Calculated properties

According to r2SCAN+SOC, an Au2SbTe(11-20) slab in R-3m (6.1 Å thick layer) has a calculated E_gap of 0.00 eV.
At the MS0 level, a sheet of HfMo2O8 in P-3m1 (2 layers) shows a conduction band minimum below the vacuum level of 5.43 eV.